- Al2N3Sc (P3m1): PBEsol computed widest gap near the Fermi level 2.945 eV, computed gap between filled and empty levels 2.945 eV